{"formula": "ligand-exchange pathway from ZrF4 + Si2H6 to ZrHF3 + SiH3SiH2F in the gas phase", "xc": "r2SCAN-D4//ωB97X-D3(BJ)", "remark": "not checked against measurements; the saddle lies below the separated products", "H(TS) − H(separated reactants) at 298 K on the singlet (S = 0) surface [kJ mol⁻¹]": 88.8}
{"formula": "organosilicate glass (SiCOH) with CH3/Si = 1/3 (Si30C10O55H30 model)", "case": "reaction Si-O + NH3 → Si-NH2 + H-O of one molecule with one Si-O bond, at one 1.63 Å bond picked for a low transition state, with the attacked Si bonded to 4 O, and the leaving O to 2 Si at an angle of 126° to the bond", "xc": "transition-state theory on r2SCAN+rVV10", "remark": "not checked against measurements; the glass is a bond-switching model; no tunnelling or back reaction", "log10 of the frequency factor in s⁻¹ at 25 °C, zero-point term included": 10.8, "intrinsic rate constant at 400 °C with the molecule in place at the bond (log10 of the value in s⁻¹)": 3.0, "log₁₀ of the pseudo-first-order rate constant per bond in s⁻¹, in equilibrium with gas at 1 bar and 400 °C": 0.4, "log10 of the frequency factor in s⁻¹ at 400 °C, zero-point term included": 10.3, "intrinsic rate constant at 900 °C with the molecule in place at the bond (log10 of the value in s⁻¹)": 5.9, "log₁₀ of the pseudo-first-order rate constant per bond in s⁻¹, in equilibrium with gas at 1 bar and 900 °C": 2.4}
{"formula": "a 3-atom Rh cluster on monolayer MoTe2", "case": "lowest form found, unreacted with the surface", "xc": "DFT-PBEsol", "remark": "the same calculation in r2SCAN+rVV10 missed its lab check; rests on an intact structure that is metastable against reacting with the surface", "energy released per atom when isolated adatoms aggregate into the cluster (positive if exothermic) [eV]": 0.39, "E_form per atom (vs. bulk metal) [eV]": 2.35, "Eb/n relative to isolated gas-phase atoms (positive = bound) [eV]": 4.32}
{"formula": "wurtzite ZnO doped with 50% Mg on the cation sites", "case": "(0001) film at -3% biaxial strain, one quasi-random Zn24Mg24O48 cell", "xc": "r2SCAN+rVV10", "remark": "not checked against measurements", "a-axis lattice parameter [Å]": 3.150, "c-axis lattice parameter [Å]": 5.293}
{"formula": "aqueous cleavage of the P-O bond of PO(OH)2-OSi(OH)3 (a cluster model of phosphosilicate glass) by HF with H3O⁺", "case": "3 further explicit waters, etchant at 1 mol/L, its parts already together, associative path", "xc": "ωB97M-V/C-PCM//B3LYP-D4", "remark": "this method missed its lab check", "overall free-energy barrier ΔG‡ (25 °C, largest climb from the reactants or any earlier minimum) [kJ mol⁻¹]": 99.7, "common logarithm of the transition-state theory (TST) rate per bond per second with 1 molar pre-associated etchant at 25 °C": -4.7}
{"formula": "Pca2₁ ZrO2 with 6.25% Yb on cation sites, compensated by vacancies on 1.56% of O sites", "case": "stress-free, one quasi-random Zr30Yb2O63 cell, uniform polarization reversal with oxygen crossing the cation planes, through Pbcm", "xc": "DFT (LDA)", "remark": "the same calculation in r2SCAN+rVV10 missed its lab check; real films switch at far lower fields", "intrinsic coercive field from the maximum slope of the switching path, forward [MV/cm]": 16.2, "intrinsic coercive field from the maximum slope of the switching path, backward [MV/cm]": 14.8}
{"formula": "amorphous InGaZnO4 (a-InGaZnO4)", "case": "O atom (neighbours Ga at 1.97 Å (which has 5 O), Zn at 2.11 Å (5 O), In at 2.16 Å (5 O), In at 2.33 Å (4 O); 3.54 Å from the defect) at an O vacancy (charge 0; the missing O was bonded to 2 In, 1 Ga and 1 Zn; nearest metals In at 1.9 Å, Zn at 2.0 Å, Ga at 2.0 Å, In at 2.1 Å and Zn at 3.3 Å)", "xc": "r2SCAN ΔSCF", "remark": "not checked against measurements; a learned potential made the glass", "ΔBE(O 1s) relative to the O mean in the defect-free film [eV]": 0.29}
{"formula": "gaseous MoO2(OH)⁺", "case": "singlet, cation of: hydroxodioxomolybdenum", "xc": "ωB97X-D3(BJ)", "zero-point energy correction [eV]": 0.536, "lowest harmonic vibrational frequency [cm-1]": 223, "ω_max (harmonic) [cm-1]": 3807}
{"formula": "InAs (F-43m) with S replacing 3.7% of the As atoms (6.6×10²⁰ cm⁻³)", "case": "periodic array of neutral dopants, at the undoped r2SCAN+rVV10 lattice, no spin-orbit coupling", "xc": "TASK on r2SCAN geometries", "remark": "not checked against measurements", "impurity scattering potential for electrons (rms matrix element times cell volume) at q = 0.60 Å⁻¹ and 1.21 eV from the conduction band edge [eV Å³]": 140}
{"formula": "tungsten disilicide", "case": "[1-11] step on the (110) surface, C11b structure, unreconstructed, one layer high, from the vicinal (3 2 -1) surface with terraces 9.8 Å wide, lowest-energy edge termination in PBEsol at midway chemical potentials, whose least coordinated atom is Si with 5 neighbours, stoichiometric, for the Si atom with 5 neighbours within 3.13 Å", "xc": "DFT-PBEsol", "atomic shift from the bulk-truncated position perpendicular to the vicinal plane (positive toward the vacuum) [Å]": -0.02, "mean bond strain with respect to the bulk crystal [%]": -2.2}
{"formula": "Ir on Ti's site in amorphous TiN", "case": "mean over sites", "xc": "DFT-r2SCAN", "remark": "not checked against measurements; a learned potential made the glass; some hops don't start from their lowest state; sites were chosen for an easy hop of the host's atom", "barrier to jump into a neighbouring Ti vacancy [eV]": 0.53}
{"formula": "hydrogen-terminated Ge(001)-2×1 surface, in-plane strain −1.5% (positive = tensile)", "case": "reaction H* + H* → H2(g) (recombinative desorption; both atoms leave one Ge atom) with both atoms from the first of two neighbouring top atoms that aren't dimerised (GeH-H and GeH-H), 2.48 nm² cell", "xc": "r2SCAN+rVV10", "R(H-H) in the transition-state geometry, new bond [Å]": 1.24, "R(Ge-H) in the transition-state geometry, shorter of the two bonds broken [Å]": 1.60, "transition-state interatomic distance of the Ge–H bond broken in the reaction, larger of two values [Å]": 1.71, "lower limit of the transition-state imaginary frequency [cm-1]": 1126}
{"formula": "the reaction SiHF3* → SiF3* + H* on Si-terminated C54-TiSi2(111)", "xc": "harmonic transition-state theory on rev-vdW-DF2", "remark": "this method missed its lab check on barriers; DFT didn't follow the whole path", "log10 of the backward rate constant in site⁻¹ s⁻¹ at 300 °C and unit coverages": 5.4, "log10 of the reactive uptake coefficient per gas-surface collision at T = 300 °C": -4.3}
{"formula": "an adlayer of IrCp on Ir(211)", "case": "1.82 nm² cell", "xc": "rev-vdW-DF2", "remark": "not checked against measurements", "average formation energy per adsorbed species at 4.4 per square nanometre, referred to solid iridium and the gases CH4 and H2 [eV]": 5.09}
{"formula": "non-crystalline Si2N2O", "case": "one Kr atom", "xc": "transition-state theory on PBE0-D3(BJ) on r2SCAN+rVV10 geometries", "remark": "not checked against measurements; a learned potential made the glass; uncertain by an order of magnitude or more; a real film may be far more permeable", "log10 permeability in mol/(m s Pa) at 25 °C (dilute-gas limit, median of 5 cells)": -120.0, "log10 permeability in mol/(m s Pa) at 200 °C (dilute-gas limit, median of 5 cells)": -81.1, "log10 permeability in mol/(m s Pa) at 400 °C (dilute-gas limit, median of 5 cells)": -61.4, "log10 permeability in mol/(m s Pa) at 900 °C (dilute-gas limit, median of 5 cells)": -41.5}
{"formula": "the gas-phase ion-pair formation e⁻ + HfCl3(NCO) → HfCl3⁺ + NCO⁻ + e⁻", "xc": "PBE0-D3(BJ)//ωB97X-D3(BJ)", "remark": "not checked against measurements", "thermochemical threshold at 0 K [eV]": 9.74}